crystal; case; method; result
gaseous Ge(NEt2)2; -; PBE0-D3(BJ); "R(Ge-N), central atom-ligand 1.846 angstrom; intrinsic atomic orbital (IAO) charge of the central Ge atom 0.51 e; net Bader charge on the Ge center 1.05 e"
second intermediate in the aqueous cleavage of the Ge-N bond of Ge(OH)3-NHGeH3 (a cluster model of germanium oxynitride) by F⁻; "3 further explicit waters, etchant at 1 mol/L, associative path; at this point: adduct"; B3LYP-D4/C-PCM; "length of the Ge–N bond to the leaving group 2.016 angstrom; length of the new Ge-F bond 1.876 angstrom; entering group–reaction centre–leaving group bond angle 175 deg"
fourth transition state in the aqueous cleavage of the Ge-N bond of Ge(OH)3-NHGe(OH)3 (a cluster model of the oxidised surface of a nitride of Ge) by OH⁻; "3 further explicit waters, etchant at 1 mol/L, associative path; at this point: Ge-N breaks"; B3LYP-D4/C-PCM; "length of the Ge–N bond to the leaving group 2.560 angstrom; magnitude of the imaginary vibrational frequency 68 cm-1"
the third transition state in the aqueous cleavage of the Ge-N bond of Ge(OH)3-NH2 (a cluster model of the oxidised surface of a nitride of Ge) by HF2⁻; "3 further explicit waters, etchant at 1 mol/L, associative path; at this point: Ge-N breaks"; B3LYP-D4/C-PCM; "length of the Ge–N bond to the leaving group 2.947 angstrom; magnitude of the imaginary vibrational frequency 110 cm-1"
gaseous Ge(NH2)3; name: triamidogermanium; ωB97X-D3(BJ); "Ge–N distance (center to ligand) 1.849 angstrom; N–Ge–N interatomic angle 105 deg"
the first intermediate in the aqueous cleavage of the Ge-N bond of Ge(OH)3-NHGe(OH)3 (a cluster model of the oxidised surface of a nitride of Ge) by water; "3 further explicit waters, in pure water, associative path; at this point: adduct"; B3LYP-D4/C-PCM; length of the Ge–N bond to the leaving group 2.006 angstrom
second transition state in the aqueous cleavage of the Ge-N bond of Ge(OH)3-NH2 (a cluster model of the oxidised surface of a nitride of Ge) by OH⁻; "3 further explicit waters, etchant at 1 mol/L, associative path; at this point: H transfer"; B3LYP-D4/C-PCM; "length of the Ge–N bond to the leaving group 1.963 angstrom; magnitude of the imaginary vibrational frequency 1029 cm-1"
gaseous Ge(NMe2)⁺; singlet, cation of: (dimethylamido)germanium; ωB97X-D3(BJ); Ge–N separation 1.750 angstrom